Simulation summary

compound  space group  case  theory  remark  result
bare Mo(110)  -  surface Mo atom (bonded to H and 10 Mo, and to Cl of the adsorbate; level with the adsorbate-free surface's top heavy atom) beside reacted HfCp2Cl2 (split into C10H9ClHf (on Mo), H (on Mo) and Cl (on Mo)), coverage 0.89 per nm²  r2SCAN on r2SCAN+rVV10 geometries  other products may be lower  Bader charge of Mo (ground state) 0.23 e; Bader charge of Mo (with the core hole, counting its charge) -0.21 e
H loss from adsorbed CH3 to give CH2* and H* on β-Mo2N(001) with Mo/N termination  -  -  harmonic transition-state theory on optB88-vdW//rev-vdW-DF2  the same calculation in rev-vdW-DF2 missed its lab check on barriers  log10 of the forward rate constant in s⁻¹ (200 °C) 6.9; log10 of the forward rate constant in s⁻¹ (300 °C) 8.0; log10 of the forward rate constant in s⁻¹ (400 °C) 8.7; log10 of the backward rate constant in s⁻¹ (300 °C, per site at unit coverages) 5.7
OH-containing amorphous SiO2 (OH/Si molar ratio 1/6, cell composition Si36O75H6)  -  reaction Si-OH + HCl → Si-Cl + H2O of one molecule with one Si-OH bond, at one 1.62 Å bond picked as typical, with the attacked Si bonded to 4 O, and the leaving O to 1 H and 1 Si at an angle of 115° to the bond  transition-state theory on r2SCAN+rVV10  not checked against measurements; the glass is a bond-switching model; may be several orders of magnitude too high; rough, as the saddle's unstable mode wasn't resolved; leaves out any barrier to the bond's final parting; no tunnelling or back reaction  log10 of the rate constant in s⁻¹ (once the molecule is beside the bond, 25 °C) -7.9; log10 of the rate per bond in s⁻¹ (in equilibrium with the gas at 1 bar, 25 °C) -13.6
GaMe3 adsorbed on fluorinated bixbyite Y2O3(111), with 3.1 bridging F per nm²  -  coverage 0.52 per nm², intact  ωB97M-V//r2SCAN+rVV10  not checked against measurements  adsorption energy (negative if bound) -1.86 eV
free-standing pristine graphene  -  -  r2SCAN+rVV10  -  in-plane lattice constant 2.456 Å
sapphire (aluminum(III) oxide)  -  vacancy-H pair (v_O–H_i), charge -1, C1 symmetry, local vibrational mode: the 2nd highest of 3, a bend or wag of H across its bonds to Al and Al  PBEsol at r2SCAN's lattice  -  harmonic wavenumber 1207 cm-1
(101) face of low cristobalite (SiO2) bearing 4.9 F atoms per nm²  -  etch step (*O)3SiF + HF(g) + NH3(g) → (*O)2SiF2 + *OH + NH3(g) (HF breaking the Si-O back bond, with NH3 as the proton's relay), 1.63 nm² cell  r2SCAN+rVV10  the saddle covers only a later part of the step; charges from the smooth valence density  Bader charge of the reacting O atom at the transition state -1.53 e; Bader charge of the reacting Si atom at the transition state 3.27 e; Bader charge of the reacting F atom at the transition state -0.84 e; Bader charge of the reacting N atom at the transition state -1.28 e
Si46N32C26H28 model of a-SiCN:H at 21 at% H  -  reaction Si-N + H2O → Si-OH + H-N of one molecule with one Si-N bond, at one 1.79 Å bond picked as typical, with the attacked Si bonded to 3 N and 1 C, and the leaving N to 3 Si at angles of 116° and 120° to the bond, before the molecule comes  r2SCAN+rVV10  the glass is a bond-switching model  Bader charge of the attacked Si 3.01 e; Bader charge of the leaving N -2.29 e
a-InGaZnO4 (low density, 5.53 g/cc)  -  O atom (neighbours In at 2.10 Å (which has 5 O), In at 2.17 Å (5 O), In at 2.26 Å (6 O), In at 2.35 Å (6 O); 2.31 Å from the defect) at an O vacancy (charge +2; the missing O was bonded to 2 In and 2 Ga; nearest metals In at 2.3 Å, Ga at 2.5 Å, In at 2.6 Å, Ga at 3.0 Å and Ga at 3.3 Å)  LAK on r2SCAN geometries  such values missed their lab check; a learned potential made the glass  quadrupole coupling C_Q of ¹⁷O 2.35 MHz; field-gradient asymmetry η 0.76
Co(CO)3(NO) adsorbed on bare Cu(111)  -  coverage 1.14 per nm², intact  r2SCAN+rVV10  -  net Bader charge on the adsorbate -0.89 e; work function change on adsorption 0.31 eV
Si adatom on Si-terminated W5Si3-type W5Si3(100)  -  ideal cut, lowest-energy termination  PBEsol  not checked against measurements  effective formation energy (against the bulk, stoichiometric crystal at 300 °C) 0.55 eV
a-WO3 surface (4.1 OH nm⁻²) representing the native oxide of tungsten  -  reaction HfCp(NMe2)3 → Hf(C5H5)(NMe2)2* + NMe2* (HfCp(NMe2)3 = (cyclopentadienyl)tris(dimethylamido)hafnium), 1.46 nm² cell, gas at 10 Pa  transition-state theory on rev-vdW-DF2//r2SCAN+rVV10  this method missed its lab check on sticking probabilities; one patch of a glass that a learned potential made; with estimated vibrations  log10 of the rate constant of the reaction from the adsorbed state in s⁻¹ (250 °C) 10.8
ScPtP  Pnma  r2SCAN structure, axes b < a < c  r2SCAN  its Fermi surface is small, so slight doping could change this greatly  ballistic conductance per area (across the (001) plane) 0.0457 ×10¹⁵ S/m²; ballistic conductance per area (across the (100) plane) 0.0440 ×10¹⁵ S/m²; ballistic conductance per area (across the (010) plane) 0.0556 ×10¹⁵ S/m²; ballistic conductance per area (across the (110) plane) 0.0534 ×10¹⁵ S/m²; ballistic conductance per area (across the (101) plane) 0.0426 ×10¹⁵ S/m²; ballistic conductance per area (across the (011) plane) 0.0538 ×10¹⁵ S/m²
amorphous In-Ga oxide (In:Ga = 1:5)  -  O atom (bonded to 3 Ga; 2.83 Å from the defect) at an O vacancy holding one H (charge -1; as H on metal; the missing O was bonded to 1 In and 2 Ga; nearest metals Ga at 1.9 Å, In at 2.0 Å, Ga at 2.4 Å, Ga at 3.4 Å and Ga at 3.6 Å)  LAK on r2SCAN geometries  such values missed their lab check; a learned potential made the glass; metals trap two of the electrons, and in HSE06 such forms are almost never as stable as charge +1  quadrupole coupling C_Q of ¹⁷O 5.43 MHz
the gas-phase dissociative electron attachment e⁻ + WF2Cl4 → WF2Cl3 + Cl⁻  -  -  r2SCAN-D4//ωB97X-D3(BJ)  not checked against measurements  thermochemical threshold energy at 0 K -0.81 eV
the gas-phase dissociative electron attachment e⁻ + CH2SH → H2CS + H⁻  -  parent molecule: sulfanylmethyl radical  PBE0-D3(BJ)//ωB97X-D3(BJ)  not checked against measurements  thermochemical threshold energy at 0 K 1.42 eV
isolated slab with 8 metal-atom layers built from bulk P21/c Hf0.5Zr0.5O2 in the (010) orientation  -  Hf and Zr in alternate planes, bare  r2SCAN+rVV10  not checked against measurements; the k-mesh can miss a band edge  electron affinity (from the bulk band edge, face with the higher vacuum level) 3.90 eV; electron affinity (from the bulk band edge, face with the lower vacuum level) 3.87 eV
clean TiN(100) vs. amorphous Si3N4 (4.3 NH2/nm², 4.3 NH/nm²)  -  initial uptake of (2,4-dimethylpentadienyl)(ethylcyclopentadienyl)ruthenium after the inhibitor pyridine (100 Pa; a layer with a one-molecule gap in each cell wherever it stays), precursor at 10 Pa  transition-state theory on rev-vdW-DF2//r2SCAN+rVV10 (no better than guessing on published processes)  this method missed its lab check on sticking probabilities; first steps on ideal surfaces, not a film's selectivity; one patch of a glass that a learned potential made; the slab has a lower form; this approach missed its lab check on selectivity; uptake on Si3N4 may be too low; uptake on TiN(100) may be too low  log10 of the uptake rate on TiN(100) over that on Si3N4 (250 °C) -47.3; log10 of the uptake rate on TiN(100) over that on Si3N4 (350 °C) -40.7
LaRuGe3  I4mm  r2SCAN structure  r2SCAN+SOC  -  product ρλ of resistivity and mean free path (constant mean free path, along a) 23.8 ×10⁻¹⁶ Ω m²; product ρλ of resistivity and mean free path (constant mean free path, along c) 12.7 ×10⁻¹⁶ Ω m²; product ρλ of resistivity and mean free path (constant mean free path, from the conductivity's mean over directions) 18.5 ×10⁻¹⁶ Ω m²
Ge-substituted wurtzite AlN (cation-site fraction 6.25%) with compensating cation vacancies (cation-site fraction 2.08%)  -  stress-free, one quasi-random Al44Ge3N48 cell  r2SCAN+rVV10  -  volume per cation site 20.84 Å³; c/a ratio 1.602; mean internal parameter u 0.3828
gas-phase reaction WBr3 → WBr2 + Br  -  -  ωB97M-V//PBE0-D3(BJ)  not checked against measurements; a ground state's spin is unsure  reaction enthalpy at 298 K 354.2 kJ/mol
bare m-HfO2(-111) surface  -  reaction Hf(SCH3)3* + CH3SH(g) → Hf(SCH3)4* + H* (on O) at a top Hf atom (originally bonded to 6 O), 1.31 nm² cell  RPBE//r2SCAN+rVV10  not checked against measurements; a state may be metastable; the last uptake includes an O atom's return to its site  reaction energy of the ligand's uptake -1.06 eV
Nb(110) with 4.9 Cl/nm² on the terrace  -  etch step *NbCl3 + *Cl → NbCl4(g) (the Nb is an adatom, and takes Cl from the terrace), 1.23 nm² cell  r2SCAN+rVV10  -  Nb-Cl distance at the transition state (a bond that the reaction forms) 2.94 Å; Nb-Cl distance at the transition state (a bond that the reaction breaks, shortest of 3) 2.52 Å; Nb-Cl distance at the transition state (a bond that the reaction breaks, longest of 3) 4.33 Å; lower bound on the transition state's imaginary frequency 119 cm-1
first intermediate in the cleavage of the Si–O bond of the SiO2 cluster model SiF3-OSi(OH)2F by H3PO4 in aqueous solution  -  3 further explicit waters, etchant at 1 mol/L, associative path; at this point: adduct  B3LYP-D4/C-PCM  -  Si-O distance (bond to the leaving group) 1.644 Å